First-principles data

| Formula | Symmetry | System | Theory | Result |
|---|---|---|---|---|
| tetragonal YAgTe<sub>2</sub>O<sub>8</sub> | No. 82 | - | DFT-r2SCAN | Ag RMS displacement per axis at 298 K 0.099 Å; Y RMS displacement per axis at 298 K 0.080 Å; Te RMS displacement per axis at 298 K 0.081 Å; O RMS displacement per axis at 298 K 0.102 Å |
| monoclinic RbInP<sub>2</sub>O<sub>7</sub> | No. 14 | temp. 300 K | DFT-r2SCAN | lattice thermal conductivity (k<sub>L</sub>) 0.96 W m-1 K-1; κ<sub>lat</sub> without phonon-isotope scattering 0.96 W m-1 K-1; κ<sub>lat</sub> (grain size 100 nm) 0.90 W m-1 K-1; lattice thermal diffusivity α<sub>L</sub> 0.51 mm²/s; heat-capacity-weighted anharmonic phonon linewidth as a percentage of frequency 4.2 |
| LiBaSb | P63/mmc | holes | HSE06 with spin–orbit coupling | Seebeck coefficient α for a doping density of 1e+21/cm³ at 600 K 38 uV/K |
| monoclinic MnIr<sub>2</sub>Ga<sub>8</sub> | No. 12 | - | DFT-r2SCAN | absolute value of the nuclear quadrupole coupling constant of iridium 255 MHz; highest NQR transition frequency for Ir 136 MHz |